the reaction HI* → H* + I* on Rh(111) precovered with 9.9 CO per nm², 1.01 nm² cell by harmonic transition-state theory on r2SCAN+rVV10//rev-vdW-DF2 (remark: the same calculation in rev-vdW-DF2 missed its lab check on clean surfaces' barriers; the layer rearranges into a higher form than its reference, and a lower one may exist; the slab's lower magnetic state isn't used) → log10(k1/s⁻¹), forward step, T = 200 °C 6.9, log10(k1/s⁻¹), forward step, T = 300 °C 7.9, log10(k1/s⁻¹), forward step, T = 400 °C 8.6
CH3CH(CH3)NH2* → CH3CH(CH3)NH* + H* on the Al-terminated NiAl(100) surface by harmonic transition-state theory on RPBE//rev-vdW-DF2 → log10(k1/s⁻¹), forward step, T = 200 °C 5.6, log10(k1/s⁻¹), forward step, T = 300 °C 6.9, log10(k1/s⁻¹), forward step, T = 400 °C 7.9, log10(k_rev/s⁻¹) at 300 °C, per site at unit coverages -1.2, log10 of the reaction probability per incident gas molecule at 300 °C -3.5
the reaction Al(CH3CH(CH2)CH3)(iPr-amd)* → Al(CH3CH(CH2)CH3)* + iPr-amd* on Al/Cu-terminated θ-CuAl2(101), iPr-amd: N,N'-diisopropylacetamidinate by harmonic transition-state theory on optB88-vdW//rev-vdW-DF2 (remark: the same calculation in rev-vdW-DF2 missed its lab check on barriers; the barrier may be too low, as DFT didn't follow the whole path) → log10(k1/s⁻¹), forward step, T = 200 °C 0.8, log10(k1/s⁻¹), forward step, T = 300 °C 3.0, log10(k1/s⁻¹), forward step, T = 400 °C 4.5, log10(k_rev/s⁻¹) at 300 °C, per site at unit coverages 6.4
reaction Ru(PhEt)(chd)* → Ru(chd)* + PhEt* on Ru(10-15) precovered with 5.9 CO per nm², 1.69 nm² cell, PhEt: ethylbenzene, chd: 1,3-cyclohexadiene by harmonic transition-state theory on RPBE//rev-vdW-DF2 (remark: a bond is so stretched that an adsorbate may be little more than its pieces; an adsorbate's ring lies on the surface, and has nearly left its metal; may be too fast, as any rise to the separated fragments isn't counted; the reactant is unbound in this method, so this means little) → log10(k1/s⁻¹), forward step, T = 200 °C 12.4, log10(k1/s⁻¹), forward step, T = 300 °C 12.5, log10(k1/s⁻¹), forward step, T = 400 °C 12.6
cleavage of N(CH3)2* into CH3NCH2* + H* on a D0₂₃ ZrAl3(110) slab terminated by Al by harmonic transition-state theory on RPBE//rev-vdW-DF2 → log10(k1/s⁻¹), forward step, T = 200 °C -0.7, log10(k1/s⁻¹), forward step, T = 300 °C 1.8, log10(k1/s⁻¹), forward step, T = 400 °C 3.5, log10(k_rev/s⁻¹) at 300 °C, per site at unit coverages 11.1
reaction HfH(cyclo[CCHCHCHCH])(Cp)* → HfH(Cp)* + cyclo[CCHCHCHCH]* on Hf/N-terminated HfN(100) by harmonic transition-state theory on optB88-vdW//rev-vdW-DF2 (remark: the same calculation in rev-vdW-DF2 missed its lab check on barriers; the saddle has no imaginary mode on a rigid slab) → log10(k1/s⁻¹), forward step, T = 200 °C -1.7, log10(k1/s⁻¹), forward step, T = 300 °C 0.9, log10(k1/s⁻¹), forward step, T = 400 °C 2.7, log10(k_rev/s⁻¹) at 300 °C, per site at unit coverages 7.9
surface reaction Mo(acetylacetonate)* + H* → Mo* + acetylacetone* on Mo(111), Hacac: acetylacetone (enol), acac: acetylacetonate by harmonic transition-state theory on r2SCAN+rVV10//rev-vdW-DF2 (remark: the same calculation in rev-vdW-DF2 missed its lab check on barriers; the saddle is only one stage's, and another may be higher; DFT didn't follow the whole path) → base-10 logarithm of the per-site forward rate constant in s⁻¹ at 200 °C and unit coverages -11.4, base-10 logarithm of the per-site forward rate constant in s⁻¹ at 300 °C and unit coverages -7.0, base-10 logarithm of the per-site forward rate constant in s⁻¹ at 400 °C and unit coverages -3.9, log10(k_rev/s⁻¹) at 300 °C, per site at unit coverages 3.8
reaction Ni(Me-amd)* → Ni(CH3NC(CH3)NCH2)* + H* on Ni/Si-terminated NiSi(010) (axes b < a < c), Me-amd: N,N'-dimethylacetamidinate by harmonic transition-state theory on r2SCAN+rVV10//rev-vdW-DF2 (remark: the same calculation in rev-vdW-DF2 missed its lab check on barriers) → log10(k1/s⁻¹), forward step, T = 200 °C 0.6, log10(k1/s⁻¹), forward step, T = 300 °C 2.7, log10(k1/s⁻¹), forward step, T = 400 °C 4.2, log10(k_rev/s⁻¹) at 300 °C, per site at unit coverages -4.2
hydrogen transfer from adsorbed Ta(CH3)2(NH)Cl2 to the N-terminated ε-TaN(10-11) surface to form adsorbed Ta(CH3)2NCl2 by harmonic transition-state theory on r2SCAN+rVV10//rev-vdW-DF2 (remark: the same calculation in rev-vdW-DF2 missed its lab check on barriers; the barrier may be far too high, as the path may not begin at the reactant's lowest pose) → log10(k1/s⁻¹), forward step, T = 200 °C 5.3, log10(k1/s⁻¹), forward step, T = 300 °C 6.9, log10(k1/s⁻¹), forward step, T = 400 °C 8.0
SiI2OH* dissociation to SiIOH* and I* on Mo/Si-terminated t-MoSi2(110) by harmonic transition-state theory on RPBE//rev-vdW-DF2 → log10(k1/s⁻¹), forward step, T = 200 °C 11.3, log10(k1/s⁻¹), forward step, T = 300 °C 11.5, log10(k1/s⁻¹), forward step, T = 400 °C 11.6, log10(k_rev/s⁻¹) at 300 °C, per site at unit coverages 11.5
the reaction Ir(hfac)* + H* → Ir* + Hhfac* on Ir(111), Hhfac: hexafluoroacetylacetone (enol), hfac: hexafluoroacetylacetonate by harmonic transition-state theory on r2SCAN+rVV10//rev-vdW-DF2 (remark: the same calculation in rev-vdW-DF2 missed its lab check on barriers; only an estimate, as no saddle converged) → base-10 logarithm of the per-site forward rate constant in s⁻¹ at 200 °C and unit coverages -1.4, base-10 logarithm of the per-site forward rate constant in s⁻¹ at 300 °C and unit coverages 0.7, base-10 logarithm of the per-site forward rate constant in s⁻¹ at 400 °C and unit coverages 2.1, log10(k_rev/s⁻¹) at 300 °C, per site at unit coverages 4.8
CHN(CH)CH2CH2N* → CHN(CH)CH2CHN* + H* on Co/Si-terminated CoSi2(110) by harmonic transition-state theory on optB88-vdW//rev-vdW-DF2 (remark: the same calculation in rev-vdW-DF2 missed its lab check on barriers) → log10(k1/s⁻¹), forward step, T = 200 °C -1.7, log10(k1/s⁻¹), forward step, T = 300 °C 0.9, log10(k1/s⁻¹), forward step, T = 400 °C 2.7, log10(k_rev/s⁻¹) at 300 °C, per site at unit coverages 8.6
surface reaction CNH_ads → CN_ads + H_ads on single-crystal Pt(111) by harmonic transition-state theory on r2SCAN+rVV10//rev-vdW-DF2 (remark: the same calculation in rev-vdW-DF2 missed its lab check on barriers) → log10(k1/s⁻¹), forward step, T = 200 °C 2.9, log10(k1/s⁻¹), forward step, T = 300 °C 4.5, log10(k1/s⁻¹), forward step, T = 400 °C 5.7, log10(k_rev/s⁻¹) at 300 °C, per site at unit coverages 6.9
reaction AlCpCl* → AlCl* + (Cp)* on Al-terminated Ni2Al3(10-11) by harmonic transition-state theory on r2SCAN+rVV10//rev-vdW-DF2 (remark: the same calculation in rev-vdW-DF2 missed its lab check on barriers; the saddle has no imaginary mode on a rigid slab) → log10(k1/s⁻¹), forward step, T = 200 °C 7.8, log10(k1/s⁻¹), forward step, T = 300 °C 8.9, log10(k1/s⁻¹), forward step, T = 400 °C 9.7, log10(k_rev/s⁻¹) at 300 °C, per site at unit coverages 3.2
reaction Mo(N(CH3)2)4(NH)* + H* → Mo(N(CH3)2)3(NH)* + HN(CH3)2* on Mo/N-terminated β-Mo2N(001) by harmonic transition-state theory on rev-vdW-DF2 (remark: this method missed its lab check on barriers) → base-10 logarithm of the per-site forward rate constant in s⁻¹ at 200 °C and unit coverages -0.5, base-10 logarithm of the per-site forward rate constant in s⁻¹ at 300 °C and unit coverages 2.0, base-10 logarithm of the per-site forward rate constant in s⁻¹ at 400 °C and unit coverages 3.7, log10(k_rev/s⁻¹) at 300 °C, per site at unit coverages -5.9
HfSi(210) surface reaction Si2H6* → SiH3SiH2* + H* (Si-terminated slab, cell edges b < c < a) by harmonic transition-state theory on RPBE//rev-vdW-DF2 (remark: an adsorbate has partly split) → log10(k1/s⁻¹), forward step, T = 200 °C 8.8, log10(k1/s⁻¹), forward step, T = 300 °C 9.6, log10(k1/s⁻¹), forward step, T = 400 °C 10.2, log10(k_rev/s⁻¹) at 300 °C, per site at unit coverages 8.1